Computed values

Formula	Space group	System	Theory	Calculated energy band gap [eV]	observed
K3TiMn2As3S	Cm	-	HSE06	1.57	-
Ca2CuTaO6	P21/c	-	r2SCAN	1.22	-
Sr2IrSiSe6	P21	-	r2SCAN	0.33	-
Ca7Cd25Al16As16S32	R3m	-	HSE06	1.81	-
NiScO2	C2/m	-	HSE06	2.30	-
MgNiCr4S8	I-4m2	-	r2SCAN	0.10	-
Pb5SnO8	P2/m	-	r²SCAN+rVV10	1.17	-
Li4Ga3AlGe4	P-4m2	-	PBEsol	0.00	-
P2O5	P21/m	-	HSE06	7.06	P2O5 (amorphous): optical gap 8.6 eV (UV absorption edge)
Au2ScRuO6	Cmmm	-	r2SCAN	0.00	-
SrLa2Al2TiO9	I4/mmm	-	HSE06	4.53	-
W4Sb2Se11	P3	-	HSE06	1.65	-
ZrTaC2	P4/mmm	no spin	r2SCAN	0.00	-
NiPtCu	I4mm	-	r2SCAN	0.00	-
Hf2GeN4	Imma	-	r2SCAN	0.45	-
CsPO3 (cesium metaphosphate)	P212121	start: r²SCAN	GW (G0W0 from r²SCAN)	8.93	-
CuGaF6	Fm-3m	-	r2SCAN	1.31	-
Al2VO4	Imma	-	HSE06	2.31	-
CsRb2NaGe2Si2	Pnma	-	r2SCAN	1.71	-
Na4CdO3	P-1	-	HSE06	2.63	-
BiRh2O6	Pnnm	-	r2SCAN	0.00	-
yttrium ruthenate pyrochlore	-	-	HSE06	1.58	-
WRu3	P63/mmc	-	r2SCAN	0.00	-
MgV2Se3	P-6m2	-	HSE06	2.78	-
Zr2AuIn2	P-4m2	-	r2SCAN	0.00	-
NaC2O2	P21/c	-	r2SCAN	2.89	-
FeCoSi4	P4/mmm	no spin	r2SCAN	0.00	-
Mn2Ni3Si3	P63/mmc	-	r2SCAN	0.00	-
CoTi2WN5	Pmn21	-	r2SCAN	0.19	-
Fe2Ru4AlGe	R-3m	-	r2SCAN	0.00	-
NbNi2As3	P-3m1	-	r²SCAN+rVV10	0.00	-
Rb2TlBi2F10	Pmmm	-	HSE06	3.13	-